First-principles data

tetragonal Ba2TaVO6 (space group I4/mmm) | r2SCAN+U shifted to the HSE06 gap | calculated absorption threshold measured from the band-gap energy: 1.86 eV | photon energy at which the direct absorption coefficient reaches 10 μm⁻¹: 4.38 eV | direct contribution to the absorption coefficient at 589 nm: 0.00 per μm | ideal solar cell efficiency η (thickness L = 0.5 μm, direct absorption): 0.6 %
orthorhombic Sc6Cu2In (space group Immm) | DFT-r2SCAN | n(In 5p) per atom summed over filled states: 3.0 | indium 5p band centre (filled states only, Fermi level at zero): -2.04 eV
cubic CsPm3F10 (space group Fm-3m) | DFT-r2SCAN | shortest Pm–F distance: 2.30 Å | shortest Cs–F distance: 2.94 Å
LaMgAuAl2 (space group Imm2) | DFT-r2SCAN | E_form: -0.61 eV atom⁻¹
monoclinic RbNaMgCl4 (space group P21/m) | DFT-HSE06 | calculated direct band gap: 6.29 eV | calculated band gap with SOC: 6.27 eV
Ti2FeRu (space group Fm-3m) | DFT-r2SCAN | elastic stiffness C11: 428 GPa | elastic stiffness C12: 111 GPa | elastic stiffness C44: 90.6 GPa
triclinic AuGaTe2 (space group P1) | r2SCAN+rVV10 | occupied Te 5s band center relative to the valence band maximum: -11.06 eV | n(Te 5p) per atom summed over filled states: 4.3 | occupied Te 5p band center relative to the valence band maximum: -2.63 eV
orthorhombic RbLiNpSe3 (space group Cmcm) | r2SCAN+rVV10 | average volume per atom: 27.9 Å3/atom